{"compound": "hexagonal Ti5Sn3Se (titanium tin selenide)", "space_group": "P63/mcm, hexagonal", "method": "phonons alone in r²SCAN, at 300 K", "mean free path of electrons at 300 K [nm]": 4.5}
{"compound": "L10 PtZn", "method": "phonons alone in PBEsol, at 300 K", "mean free path of electrons at 300 K [nm]": 36.8}
{"compound": "Heusler Ru2TiAl", "method": "phonons alone in PBEsol, at 300 K", "mean free path of electrons at 300 K [nm]": 4.2}
{"compound": "YCu2Ge2", "space_group": "I4/mmm", "method": "phonons alone in PBEsol, at 300 K", "mean free path of electrons at 300 K [nm]": 14.7}
{"compound": "trigonal intermetallic KPd3Bi4", "space_group": "P-3m1, trigonal", "method": "phonons alone in PBEsol, at 300 K", "mean free path of electrons at 300 K [nm]": 6.2}
{"compound": "rhombohedral Lu2ThS (lutetium thorium sulfide)", "space_group": "R-3m, rhombohedral", "method": "phonons alone in PBEsol, at 300 K", "mean free path of electrons at 300 K [nm]": 3.9}
{"compound": "hexagonal Zr2SnN (zirconium tin nitride)", "space_group": "P63/mmc, hexagonal", "method": "phonons alone in r²SCAN, at 300 K", "mean free path of electrons at 300 K [nm]": 6.4}
{"compound": "ThRh3B", "space_group": "Pm-3m", "method": "phonons alone in PBEsol, at 300 K", "mean free path of electrons at 300 K [nm]": 67.8}
{"compound": "tetragonal intermetallic MgNi3Be2", "space_group": "P4/mmm, tetragonal", "method": "phonons alone in PBEsol, at 300 K", "mean free path of electrons at 300 K [nm]": 23.5}
{"compound": "cubic BaIrP (barium iridium phosphide)", "space_group": "P213, cubic", "method": "phonons alone in PBEsol, at 300 K", "mean free path of electrons at 300 K [nm]": 6.4}
{"compound": "tetragonal LaRuRhSi2 (lanthanum ruthenium rhodium silicide)", "space_group": "I-4m2, tetragonal", "method": "phonons alone in PBEsol, at 300 K", "mean free path of electrons at 300 K [nm]": 8.3}
{"compound": "rhombohedral NaSc3Bi2Te2 (sodium scandium bismuth telluride)", "space_group": "R-3m, rhombohedral", "method": "phonons alone in PBEsol, at 300 K", "mean free path of electrons at 300 K [nm]": 14.2}
{"compound": "hexagonal intermetallic NaPd", "space_group": "P-6m2, hexagonal", "method": "phonons alone in PBEsol, at 300 K", "mean free path of electrons at 300 K [nm]": 38.0}
{"compound": "NaCa3N", "space_group": "P63/mmc", "method": "phonons alone in PBEsol, at 300 K", "mean free path of electrons at 300 K [nm]": 16.7}
{"compound": "trigonal Sc4SnCN2", "space_group": "P3m1, trigonal", "method": "phonons alone in PBEsol, at 300 K", "mean free path of electrons at 300 K [nm]": 13.8}
{"compound": "hexagonal TaH2 (tantalum hydride)", "space_group": "P63mc, hexagonal", "method": "phonons alone in PBEsol, at 300 K", "mean free path of electrons at 300 K [nm]": 9.2}
{"compound": "tetragonal BaPd2P2 (barium palladium phosphide)", "space_group": "P4/mmm, tetragonal", "method": "phonons alone in PBEsol, at 300 K", "mean free path of electrons at 300 K [nm]": 10.7}
{"compound": "Nb2Ga2C", "space_group": "R-3m", "method": "phonons alone in PBEsol, at 300 K", "mean free path of electrons at 300 K [nm]": 3.3}
{"compound": "cubic La3GaCl3 (lanthanum gallium chloride)", "space_group": "Pm-3m, cubic", "method": "phonons alone in PBEsol, at 300 K", "mean free path of electrons at 300 K [nm]": 16.3}
{"compound": "tetragonal intermetallic RhAuBi4", "space_group": "P4/mmm, tetragonal", "method": "phonons alone in PBEsol, at 300 K", "mean free path of electrons at 300 K [nm]": 13.7}
{"compound": "fluorite-type PtSn2", "space_group": "Fm-3m", "method": "phonons alone in PBEsol, at 300 K", "mean free path of electrons at 300 K [nm]": 13.4}
{"compound": "hexagonal intermetallic SrNi4Ga", "space_group": "P-6m2, hexagonal", "method": "phonons alone in PBEsol, at 300 K", "mean free path of electrons at 300 K [nm]": 7.0}
{"compound": "cubic LaRhSi (lanthanum rhodium silicide)", "space_group": "P213, cubic", "method": "phonons alone in PBEsol, at 300 K", "mean free path of electrons at 300 K [nm]": 4.9}
{"compound": "trigonal SrLaCd2Ge2 (strontium lanthanum cadmium germanide)", "space_group": "P-3m1, trigonal", "method": "phonons alone in PBEsol, at 300 K", "mean free path of electrons at 300 K [nm]": 3.2}